Crystal; Symmetry; Case; measured; Method; Remark; Ionization potential (IP) [eV]
ScBr2I; C2/m; sheet, 1 layer; -; optPBE-vdW; -; 6.91
AlAs; -; (110) slab, 8.0 Å thick film; AlAs (F-43m): ionisation energy 6 eV; DFT-PBEsol; -; 5.40
Ga4SiO8; C2/m; (001) surface, 15.1 Å film; -; BEEF-vdW; -; 6.90
ordered Sn0.25Ge0.75; Pmm2, #25; (110) slab, 3.5 Å layer with hydrogen surface passivation; -; DFT-HSE06; -; 6.19
CsRhSe2; P-3m1, #164; (11-20) slab, 11.6 Å thick film; -; r2SCAN+D3(BJ)-ATM; -; 3.08
Ga3NPSb; Cm, #8; (010) slab, 3.7 Å thick film; -; DFT (LDA); -; 5.43
BaI4; P-1, #2; (100) slab, 17.2 Å thick film; -; DFT-HSE06; -; 6.64
AgBaBiS3; P21/m, #11; (010) slab, 8.2 Å thick film; -; r2SCAN+D3(BJ)-ATM; -; 4.92
Pd2SeS3; P21; (100) surface, 11.5 Å film; -; DFT-HSE06; -; 5.71
Br2CY2; R-3m, #166; 2D form, 2-layer; -; HSE06+D3; -; 6.20
ordered Cs0.2Rb0.8I; Immm, #71; (100) slab, 7.8 Å thick film; -; HISS+SOC; -; 5.75
Pb3S4SeSn2; I4mm, #107; (100) slab, 4.2 Å thick film; -; DFT-r2SCAN; -; 4.92
CdZn4S2Te3; Cm; (010) surface, 4.2 Å film; -; WC; -; 5.69
CSi3Sn2; Cm, #8; (010) slab, 3.8 Å thick film; -; MS1; -; 4.93
CaCl3Rb; P4/mbm, #127; (101) slab, 8.7 Å thick film; -; DFT-HSE06; -; 8.03
Pb3S2Se; Immm, #71; (100) slab, 8.4 Å thick film; -; DFT-HSE06; -; 4.99
Na2O4U; Pbam, #55; (100) slab, 14.2 Å thick film; -; PBEsol+U+D3(BJ); -; 5.90
AgCuF6; R-3, #148; (10-10) slab, 4.5 Å thick film; -; optPBE-vdW; -; 9.08
AsCdCs; P4/nmm, #129; (100) slab, 13.8 Å thick film; -; DFT-r2SCAN; -; 2.90
AgTlO2; R-3m; (11-20) surface, 5.1 Å film; -; DFT-r2SCAN; -; 5.42
CdSb2Sn; -; (110)-oriented film, ca. 14 Å thick; -; vdW-DF3-opt2; -; 4.73
HfSe4Sn; P21/m, #11; 2D form, 2-layer; -; HSEsol; -; 6.39
SiAs; -; sheet; -; HISS+SOC; -; 6.16
Ge2H3Si10; -; 2D form, Cl substitution at the outermost H sites; -; DFT-PBEsol; -; 5.59
AcBi2Li2Rb; P-3m1, #164; (11-20) slab, 4.9 Å thick film; -; BEEF-vdW; -; 3.43
S2Se2SnZr; Pmn21, #31; 2D form, 3-layer; -; HISS; -; 6.86
IrKS2; R3m, #160; (11-20) slab, 16.6 Å thick film; -; HISS+SOC; -; 4.10
PtS3SeSn; Cm, #8; 2D form, 1-layer; -; rVV10; doubtful; 6.28
CdSnGe2O6; C2/c; (001) surface, 10.5 Å film; -; DFT-PBEsol; -; 5.68
GeMgO3; -; (110)-oriented film, about 8 Å thick, with selenium in place of the outermost oxygen; -; r2SCAN-L; -; 4.94
MnNiO6Sc2; P21/c, #14; (010) slab, 8.0 Å thick film; -; r2SCAN+rVV10; not the ground state; 5.87
HfLaO6Sb; P312, #149; (11-20) slab, 5.4 Å thick film; -; DFT-HSE06; -; 7.70